- a-InGaZnO₄ cooled at a rate of 270 × 10¹² K/s, In atom (bonded to 5 O; to 6 O without the defect; 2.73 Å from the defect) at an O vacancy (charge 0; the missing O was bonded to 2 In, 1 Ga and 1 Zn; nearest metals Zn at 1.8 Å, In at 1.9 Å, In at 2.7 Å, Ga at 3.3 Å and Ga at 3.5 Å): LAK on r²SCAN geometries (remark: such values missed their lab check, which had only other elements; a learned potential made the glass; includes a lasting rearrangement of the glass) quadrupole coupling C_Q of ¹¹⁵In -139 MHz